Calculated properties

Calculations on a 2-atom Sn cluster on bare wurtzite ZnO(10-10) (lowest form found, unreacted with the surface) with HSE06+D3(BJ)//r2SCAN+rVV10 (remark: the same calculation in r2SCAN+rVV10 missed its lab check) yield a binding energy per atom against free atoms (positive if bound) of 2.89 eV.
Calculations on Nb 4-mer on clean Si(100) reconstructed p(2×2) with buckled dimers (minimum-energy configuration found, non-reacted with the surface) with rev-vdW-DF2 (remark: the same calculation in r2SCAN+rVV10 missed its lab check; an atom lies within the surface; may include a change of the surface itself; the program warned about an electronic state; a cluster fell apart in this method; the flat form isn't level) yield a binding energy per atom against free atoms (positive if bound) of 6.65 eV.
Calculations on Bi_3 adsorbed on 4H-SiC(0001) precovered with 1 ML of H (one atop each topmost Si) (minimum-energy configuration found, non-reacted with the surface) with r2SCAN+rVV10 (remark: this method missed its lab check) yield a binding energy per atom against free atoms (positive if bound) of 1.60 eV.
Calculations on Nb4 cluster adsorbed on monolayer MoTe2 (minimum-energy configuration found, non-reacted with the surface) with GGA-PBEsol (remark: the same calculation in r2SCAN+rVV10 missed its lab check; the program warned about an electronic state) yield a binding energy per atom against free atoms (positive if bound) of 4.87 eV.
With GGA-PBEsol, we obtain for the Sn_2 cluster on Mo(110) with a 1/2 ML (2×1) O overlayer in threefold hollows (minimum-energy configuration found, non-reacted with the surface) (remark: the same calculation in r2SCAN+rVV10 missed its lab check; the program warned about an electronic state) a binding energy per atom against free atoms (positive if bound) of 3.72 eV.
With GGA-PBEsol, we obtain for the Sb_n cluster (n = 4) adsorbed on a 1T-phase PtSe2 monolayer (minimum-energy configuration found, non-reacted with the surface) (remark: the same calculation in r2SCAN+rVV10 missed its lab check) a binding energy per atom against free atoms (positive if bound) of 2.71 eV and an energy to split into adsorbed clusters of 2 and 2 atoms of 2.65 eV.
With GGA-PBEsol, we obtain for a 5-atom Pt cluster on bare RuAl(110) (lowest form found, unreacted with the surface) (remark: the same calculation in r2SCAN+rVV10 missed its lab check; a larger cell may hold a lower, longer shape; the program warned about an electronic state) a binding energy per atom against free atoms (positive if bound) of 6.34 eV.